DFT results

According to r2SCAN+rVV10, HgK2S4Si (No. 5) has a volume of 25.1 Å³ per atom. At the r²SCAN level, Ca5Pu3N8 (calcium plutonium nitride) (No. 166) shows a volume of 14.8 Å³ per atom. At the r²SCAN level, Rb3PbF6 (P21/c) shows a volume of 21.4 Å³ per atom. According to r2SCAN+rVV10, the Ag-In-Bi compound AgIn3Bi2 (No. 63) has a volume of 27.1 Å³ per atom.